First-principles data

| Formula | Symmetry | Theory | E$_{surf}$ [J/m2] |
|---|---|---|---|
| RhZnAl$_2$(0 0 1) surface | I4/mmm, no. 139 | r2SCAN | 0.93 |